DFT results

As measured, InCuS2 (chalcopyrite, I-42d) has a band gap of 1.53 eV. hybrid DFT (HSE06) predicts that CuAu-ordered InCuS2 has a calculated band gap of 1.25 eV.
r²SCAN+SOC predicts that ordered Y2Se0.5Te2.5 (C2/m) ((010) biaxial strain, ε = +2.4%) has a calculated band gap of 0.00 eV.
DFT (r2SCAN) predicts that SrZrO3 (Cmcm) (+1.8% shear strain between [100] and [001]) has a calculated band gap of 4.06 eV.
r²SCAN+D3(BJ) predicts that RbSbH6 (Pmmm) (at p = 2.5 GPa) has a calculated band gap of 0.00 eV.